Calculated properties

DFT (r2SCAN) run on fergusonite LaNbO4 (C2/c), Ru substituting for Nb, 1 in 4 finished: substitutional energy = 7.83 eV
rVV10 run on VZr2Hf2S10 (C2/m, No. 12), Hf_Zr^× defect, 30-atom simulation cell (remark: doubtful: the cells may differ in a second way, such as a distortion that only some of them made, so their differences needn't come from the stated change) finished: density of electronic states g(E) within roughly 0.4 eV on either side of the Fermi level = 0.240 states/eV per atom
DFT (LDA) run on L12 Ni3Pt, Au_Pt defect, on 1 of 8 sublattice sites finished: density of electronic states g(E) within roughly 0.4 eV on either side of the Fermi level = 1.640 states/eV per atom, spin polarisation in the vicinity of the Fermi level = -43.30 %, total spin moment per cell = 16.75 μ_B, highest spin magnetic moment among all atomic sites = 0.605 μ_B
DFT (LDA) run on MgCd2Zn2O5 (Cm), Hg substituting for Zn (site 2 of 2), 1 in 6 (remark: doubtful: it includes the strain energy of another functional's geometry) finished: substitutional energy = 2.64 eV
SevenNet-0 (machine-learned potential) run on RuSc2LiO6 (P21/c, No. 14), Vac_O^× defect (site 2 of 3), supercell size: 40 atoms, reference: pure elements (remark: not the ground state) finished: formation energy E_f = 2.56 eV
PET-OMat-S (machine-learned potential) run on ordered Hg0.75Zn0.25S (P-43m, No. 215), Vac_S^× defect, supercell size: 32 atoms, reference: pure elements finished: formation energy E_f = 1.43 eV
DFT (r2SCAN) run on AlAg2 (P2/m, No. 10), Li_Ag defect (next to 10 Ag and 2 Al), on 1 of 16 sublattice sites finished: a-axis length = 4.927 Å, unit-cell parameter b = 2.878 Å, lattice parameter c = 7.129 Å, mean dopant–neighbour distance over the 12 closest atoms = 2.843 Å, volume change per atom = -0.926 %
DFT (r2SCAN) run on VFe5S8 (Pm) (remark: doubtful: the cell and its end members may not have kept one structure) finished: E_mix (ref. V3S4 and Fe3S4, both P63/m) = 91.87 meV/atom
MS2 run on WMoSr4O8 (Cmmm, No. 65) finished: density of electronic states g(E) within roughly 0.4 eV on either side of the Fermi level = 0.267 states/eV per atom, spin polarisation in the vicinity of the Fermi level = -55.80 %, highest spin magnetic moment among all atomic sites = 1.784 μ_B
DFT (PBEsol) run on Nb2Ta4HfC7 (C2/m, No. 12) finished: density of electronic states g(E) within roughly 0.4 eV on either side of the Fermi level = 0.310 states/eV per atom
WC run on TaCs2Br2I4 (C2/m, No. 12), K_Cs defect, on 1 of 8 sublattice sites finished: density of electronic states g(E) within roughly 0.4 eV on either side of the Fermi level = 0.749 states/eV per atom
DFT (LDA) run on SnMgNa2Se4 (I-4, No. 82), (100) face, 10.3 Å thin film finished: ionization potential = 5.80 eV
DFT (r2SCAN) run on Zr2Sc3N4 (R-3m, No. 166) finished: V/N = 13.2 Å3/atom
PBEsol+DMFT run on CoHgC4N4S4 (I-4, No. 82) finished: maximum PM-phase persistent d-shell moment = 2.744 μ_B, largest instantaneous d-shell magnetic moment = 2.806 μ_B
DFT (LDA) run on WNb2Se2Te4 (P3m1, No. 156), Vac_Se^× defect (site 2 of 2), 36-atom simulation cell finished: density of electronic states g(E) within roughly 0.4 eV on either side of the Fermi level = 0.733 states/eV per atom
DFT (r2SCAN) run on CuAg2Au5 (I4/mmm, No. 139) finished: enthalpy of formation = -0.05 eV per atom